Task: estimate the DFT (r2SCAN) result for FePtSi (space group P63/mmc).
Answer: V/N 13 Å³ per atom

Task: estimate the DFT (PBEsol) result for Ga2Al2BSb5 (space group R3m).
Answer: heat of formation 0.1 eV per atom

Q: What does MS-PBEl give for FeRe7 (space group Fm-3m, #225)?
A: The DOS within ~0.2 eV of EF is 0.783 states/eV per atom, the spin polarisation near the Fermi level is -1.87 % and the largest single-site spin moment (m_max) is 1.814 μ_B.

Q: What does hybrid DFT (HSE06) give for Au2Ba4BiP (space group Pmmm, #47) (+1.12% shear strain between [001] and [010])?
A: The calculated direct gap Eg,dir is 0.925 eV, the E(ε) − E(0) is 0.227 meV/atom and the tangential stress is 0.185 GPa.

Q: What does DFT (PBEsol) give for ordered LiAlSe0.5S1.5 (space group Amm2, #38) (P1 order with 50% unlike pairs) (remark: doubtful: it relaxed to a cell whose proportions differ from the given one's by over 8%)?
A: The heat of formation is -1.1 eV per atom.

Task: estimate the rev-vdW-DF2 result for BaAs2F8 (space group C2/m).
Answer: calculated energy gap 4.6 eV

Task: estimate the PET-MAD-S 1.6 (machine-learned potential) result for ZrWTi3C5 (space group R3m) (remark: without LO-TO splitting).
Answer: highest phonon wavenumber at q = 0 (without LO–TO splitting) 709 cm⁻¹

Q: What does rVV10 give for B3Re (space group R-3m, #166) (remark: doubtful: it includes the strain energy of another functional's geometry)?
A: The heat of formation is -0.1 eV per atom.

Q: What does TASK give for ordered SrSn0.5Ge0.5P2 (space group I-4, #82)?
A: The electron effective mass m* is 0.61 m_e.

Task: estimate the r2SCAN+SOC result for B4Mo3V (space group Cmc2_1, #36) (Cmc21 order with 50% unlike pairs).
Answer: calculated energy gap 0.0 eV

Q: What does DFT (r2SCAN) give for Ag12NbSb2Zr (space group I4/mmm, #139)?
A: The c33 is 119.3 GPa, the c44 is 34.59 GPa and the Poisson's ratio from the Hill-averaged bulk and shear moduli is 0.418.

Task: estimate the HSE06+D3(BJ) result for C4H10Se (space group P1, #1).
Answer: V/N 10 Å³ per atom